DFT results

Cs<sub>2</sub>KSn<sub>2</sub>F<sub>7</sub> (C2/m) / HSE06 hybrid DFT / calculated least direct gap 4.52 eV / calculated band gap with spin-orbit coupling 4.27 eV / calculated least direct gap with spin-orbit coupling 4.50 eV